Calculated properties

At the LAK on r2SCAN geometries level, an O atom (bonded to 4 Ga; 3.82 Å from the defect) at interstitial H (charge +1; as a hydroxyl; nearest metals Ga at 2.4 Å, Ga at 2.5 Å, Ga at 2.8 Å, Ga at 3.0 Å and Ga at 3.1 Å) in a-Ga$_2$O$_3$ (remark: such values missed their lab check; a learned potential made the glass; includes a lasting rearrangement of the glass) shows a NQCC C_Q for ¹⁷O of -3.49 MHz.
At the LAK on r2SCAN geometries level, an O atom (bonded to 2 In and 1 Ga; 2.60 Å from the defect) at an O vacancy with one H 3.3 Å away (charge -1; as H on metal; the missing O was bonded to 3 In and 1 Zn; the metals nearest to the vacant site are In at 1.7 Å, In at 2.1 Å, In at 2.5 Å, In at 2.7 Å and Zn at 3.7 Å) in amorphous In-Ga-Zn-O (In:Ga:Zn = 3:1:2) (remark: such values missed their lab check; a learned potential made the glass; it may ionize in a larger cell; metals trap two of the electrons, and in HSE06 such forms are almost never as stable as charge +1) shows a NQCC C_Q for ¹⁷O of 4.79 MHz.
According to r2SCAN, an O atom (bonded to 4 In at 2.13 to 2.35 Å) in a-In$_2$O$_3$ (pristine, quenched model 5) (remark: such values missed their lab check; a learned potential made the glass) has a NQCC C_Q for ¹⁷O of -1.39 MHz and an asymmetry η$_Q$ of the quadrupole coupling tensor of 0.71.
At the HSE06 on r2SCAN geometries level, an O atom (bonded to 2 In and 2 Zn at 1.90 to 2.32 Å) in a-InZnO (In:Zn = 1:2) (pristine, quenched model 7) (remark: such values missed their lab check; a learned potential made the glass) shows a NQCC C_Q for ¹⁷O of -3.61 MHz.
According to r2SCAN, an O atom (bonded to 3 In at 2.06 to 2.15 Å) in amorphous In-Ga-Zn-O (In:Ga:Zn = 10:1:1) (pristine, quenched model 5) (remark: such values missed their lab check; a learned potential made the glass) has a NQCC C_Q for ¹⁷O of 5.39 MHz and an asymmetry η$_Q$ of the quadrupole coupling tensor of 0.22.
At the HSE06 on r2SCAN geometries level, an O atom (bonded to 4 Zn; 2.52 Å from the defect) at interstitial H (charge -1; as a hydroxyl; nearest metals Zn at 2.2 Å, Zn at 2.4 Å, Zn at 2.5 Å, Zn at 2.5 Å and Zn at 2.6 Å) in a-InZnO (In:Zn = 1:3) (remark: such values missed their lab check; a learned potential made the glass; it may ionize in a larger cell; metals trap two of the electrons, and in HSE06 such forms are almost never as stable as charge +1) shows a NQCC C_Q for ¹⁷O of 3.24 MHz.
At the r2SCAN level, an O atom (bonded to 1 In and 2 Ga at 1.83 to 2.14 Å) in amorphous In-Ga oxide (In:Ga = 1:2) (defect-free, quenched sample 3) (remark: such values missed their lab check; a learned potential made the glass) shows a NQCC C_Q for ¹⁷O of 4.89 MHz and an asymmetry η$_Q$ of the quadrupole coupling tensor of 0.14.
According to r2SCAN, an O atom (bonded to 1 Ga and 3 Zn; 3.96 Å from the defect) at interstitial H (charge -1; as a hydroxyl; nearest metals Zn at 2.2 Å, Zn at 2.4 Å, Zn at 2.4 Å, Zn at 2.5 Å and Zn at 2.6 Å) in a-GaZnO (Ga:Zn = 1:2) (remark: such values missed their lab check; a learned potential made the glass; metals trap two of the electrons, and in HSE06 such forms are almost never as stable as charge +1; includes a lasting rearrangement of the glass) has a NQCC C_Q for ¹⁷O of 2.27 MHz and an asymmetry η$_Q$ of the quadrupole coupling tensor of 0.73.
According to HSE06 on r2SCAN geometries, an O atom (bonded to 4 In; 2.88 Å from the defect) at an O vacancy holding one H (charge -1; as H on metal; the missing O was bonded to 2 In and 2 Zn; nearest metals Zn at 1.8 Å, In at 1.8 Å, Zn at 2.3 Å, In at 2.3 Å and Zn at 3.3 Å) in a-InZnO (In:Zn = 2:1) (remark: such values missed their lab check; a learned potential made the glass; the structure isn't a minimum in HSE06; it may ionize in a larger cell; metals trap two of the electrons, and in HSE06 such forms are almost never as stable as charge +1) has a NQCC C_Q for ¹⁷O of 2.54 MHz.
At the r2SCAN level, an O atom (of a hydroxyl; neighbours Ga at 1.86 Å (which has 5 O), Ga at 1.93 Å (5 O); H at 0.994 Å; 0.99 Å from the defect) at interstitial H (charge -1; as a hydroxyl; nearest metals Ga at 2.4 Å, Ga at 2.4 Å, Ga at 2.7 Å, Zn at 2.8 Å and Ga at 3.1 Å) in a-GaZnO (Ga:Zn = 2:1) (remark: such values missed their lab check; a learned potential made the glass; metals trap two of the electrons; includes a lasting rearrangement of the glass) shows a NQCC C_Q for ¹⁷O of 5.97 MHz and an asymmetry η$_Q$ of the quadrupole coupling tensor of 0.74.
At the LAK on r2SCAN geometries level, an O atom (bonded to 1 Ga and 2 Zn; 3.44 Å from the defect) at an O vacancy holding two H (charge +2; as one H on metal and a hydroxyl; the missing O was bonded to 2 Ga and 1 Zn; nearest metals Zn at 1.7 Å, Ga at 1.8 Å, Ga at 3.0 Å, Ga at 3.1 Å and Ga at 3.6 Å) in a-GaZnO (Ga:Zn = 1:1) (remark: such values missed their lab check; a learned potential made the glass; includes a lasting rearrangement of the glass) shows a NQCC C_Q for ¹⁷O of 3.86 MHz.
At the HSE06 on r2SCAN geometries level, an O atom (bonded to 1 In, 1 Ga and 2 Zn at 1.90 to 2.22 Å) in amorphous In-Ga-Zn-O (In:Ga:Zn = 4:1:1) (pristine, quenched model 6) (remark: such values missed their lab check; a learned potential made the glass; the sign means little, as η is near 1) shows a NQCC C_Q for ¹⁷O of -3.35 MHz.
According to r2SCAN, an O atom (bonded to 3 In and 1 Zn; 3.82 Å from the defect) at interstitial H (charge -1; as H on metal; nearest metals In at 1.9 Å, In at 1.9 Å, In at 3.2 Å, In at 3.2 Å and In at 3.5 Å) in amorphous In-Zn oxide (In:Zn = 5:1) (remark: such values missed their lab check; a learned potential made the glass; usually not the lowest form at this charge; includes a lasting rearrangement of the glass) has a NQCC C_Q for ¹⁷O of -2.15 MHz and an asymmetry η$_Q$ of the quadrupole coupling tensor of 0.80.
At the HSE06 on r2SCAN geometries level, an O atom (of a hydroxyl; neighbours Ga at 1.91 Å (which has 5 O), Ga at 1.95 Å (3 O); H at 1.007 Å; 1.01 Å from the defect) at interstitial H (charge -1; as a hydroxyl; nearest metals Ga at 2.4 Å, Ga at 2.5 Å, Ga at 2.6 Å, Ga at 2.6 Å and Ga at 2.9 Å) in amorphous Ga-Zn oxide (Ga:Zn = 5:1) (remark: such values missed their lab check; a learned potential made the glass; metals trap two of the electrons; includes a lasting rearrangement of the glass) shows a NQCC C_Q for ¹⁷O of 6.95 MHz and an asymmetry η$_Q$ of the quadrupole coupling tensor of 0.25.
According to r2SCAN, an O atom (bonded to 1 Ga and 3 Zn at 1.87 to 2.06 Å) in amorphous In-Ga-Zn-O (In:Ga:Zn = 1:3:6) (pristine, quenched model 7) (remark: such values missed their lab check; a learned potential made the glass) has a NQCC C_Q for ¹⁷O of -2.33 MHz and an asymmetry η$_Q$ of the quadrupole coupling tensor of 0.70.
At the HSE06 on r2SCAN geometries level, an O atom (neighbours In at 2.07 Å (which has 7 O), In at 2.11 Å (5 O), In at 2.11 Å (5 O); 2.39 Å from the defect) at an O vacancy holding one H (charge -1; as H on metal; the missing O was bonded to 1 In, 2 Ga and 1 Zn; nearest metals Ga at 1.6 Å, Ga at 1.6 Å, Zn at 2.1 Å, In at 2.1 Å and In at 3.7 Å) in amorphous In-Ga-Zn-O (In:Ga:Zn = 2:1:1) (remark: such values missed their lab check; a learned potential made the glass; it may ionize in a larger cell; metals trap two of the electrons, and in HSE06 such forms are almost never as stable as charge +1) shows a NQCC C_Q for ¹⁷O of 5.71 MHz and an asymmetry η$_Q$ of the quadrupole coupling tensor of 0.29.
At the r2SCAN level, an O atom (bonded to 2 In and 2 Ga at 1.86 to 2.37 Å) in amorphous In-Ga-Zn-O (In:Ga:Zn = 3:2:1) (pristine, quenched model 7) (remark: such values missed their lab check; a learned potential made the glass; the sign means little, as η is near 1) shows a NQCC C_Q for ¹⁷O of 2.89 MHz and an asymmetry η$_Q$ of the quadrupole coupling tensor of 0.92.
At the HSE06 on r2SCAN geometries level, an O atom (bonded to 3 Ga; 3.61 Å from the defect) at interstitial H (charge +1; as a hydroxyl; nearest metals Ga at 2.4 Å, Ga at 2.6 Å, Ga at 2.9 Å, Ga at 2.9 Å and In at 3.1 Å) in a-InGaO (In:Ga = 1:5) (remark: such values missed their lab check; a learned potential made the glass; includes a lasting rearrangement of the glass) shows a NQCC C_Q for ¹⁷O of 4.00 MHz.
According to LAK on r2SCAN geometries, an O atom (bonded to 4 Zn; 2.82 Å from the defect) at interstitial H (charge -1; as H on metal; nearest metals Zn at 1.7 Å, Zn at 1.7 Å, Zn at 2.6 Å, In at 2.6 Å and In at 3.3 Å) in a-InZnO (In:Zn = 1:5) (remark: such values missed their lab check; a learned potential made the glass; usually not the lowest form at this charge) has a NQCC C_Q for ¹⁷O of -1.58 MHz.
At the r2SCAN level, an O atom (bonded to 1 In, 1 Ga and 1 Zn at 1.83 to 2.14 Å) in amorphous In-Ga-Zn oxide (In:Ga:Zn = 1:2:1) (defect-free, quenched sample 5) (remark: such values missed their lab check; a learned potential made the glass) shows a NQCC C_Q for ¹⁷O of 2.82 MHz and an asymmetry η$_Q$ of the quadrupole coupling tensor of 0.27.
According to r2SCAN, an O atom (bonded to 2 In and 1 Ga; to 2 In, 1 Ga and 1 Zn without the defect; 2.84 Å from the defect) at an O vacancy holding one H (charge -1; as H on metal; the missing O was bonded to 2 In, 1 Ga and 1 Zn; nearest metals In at 1.7 Å, Zn at 2.2 Å, Ga at 2.3 Å, In at 3.1 Å and Ga at 3.4 Å) in amorphous In-Ga-Zn-O (In:Ga:Zn = 2:3:1) (remark: such values missed their lab check; a learned potential made the glass; it may ionize in a larger cell; metals trap two of the electrons, and in HSE06 such forms are almost never as stable as charge +1) has a NQCC C_Q for ¹⁷O of 5.79 MHz and an asymmetry η$_Q$ of the quadrupole coupling tensor of 0.24.
At the r2SCAN level, an O atom (bonded to 3 In and 1 Zn; 3.01 Å from the defect) at an O vacancy (charge +2; the missing O was bonded to 2 In and 2 Zn; nearest metals In at 2.1 Å, Zn at 2.2 Å, In at 2.6 Å, Zn at 2.8 Å and In at 3.4 Å) in amorphous In-Ga-Zn-O (In:Ga:Zn = 5:1:3) (remark: such values missed their lab check; a learned potential made the glass) shows a NQCC C_Q for ¹⁷O of 1.37 MHz and an asymmetry η$_Q$ of the quadrupole coupling tensor of 0.16.
According to HSE06 on r2SCAN geometries, an O atom (bonded to 1 In and 2 Ga; 2.55 Å from the defect) at an O vacancy with one H 3.2 Å away (charge -1; as H on metal; the missing O was bonded to 3 In and 1 Ga; the metals nearest to the vacant site are Ga at 1.7 Å, In at 1.8 Å, In at 2.5 Å, Ga at 3.6 Å and Ga at 3.7 Å) in a-InGaO (In:Ga = 1:1) (remark: such values missed their lab check; a learned potential made the glass; metals trap two of the electrons, and in HSE06 such forms are almost never as stable as charge +1) has a NQCC C_Q for ¹⁷O of 4.71 MHz.
At the HSE06 on r2SCAN geometries level, an O atom (bonded to 2 In and 2 Ga; 2.80 Å from the defect) at an O vacancy (charge +2; the missing O was bonded to 1 In and 2 Ga; nearest metals Ga at 2.1 Å, Ga at 2.2 Å, In at 2.8 Å, In at 3.4 Å and In at 3.5 Å) in amorphous In-Ga-Zn-O (In:Ga:Zn = 3:1:1) (remark: such values missed their lab check; a learned potential made the glass) shows a NQCC C_Q for ¹⁷O of 2.53 MHz.